We ran HSE06 on r²SCAN geometries on an O atom (bonded to 2 In and 2 Zn; 3.39 Å from the defect) at an O vacancy holding one H (charge -1; as H on metal; the missing O was bonded to 1 In, 2 Ga and 1 Zn; nearest metals Zn at 1.6 Å, In at 2.0 Å, Ga at 2.3 Å, In at 3.2 Å and Ga at 3.4 Å) in a-InGaZnO4 at a low density of 5.24 g/cm³ (remark: such values missed their lab check; a learned potential made the glass; it may ionize in a larger cell; metals trap two of the electrons, and in HSE06 such forms are almost never as stable as charge +1) and found that its ¹⁷O quadrupolar coupling constant C_Q is 4.02 MHz.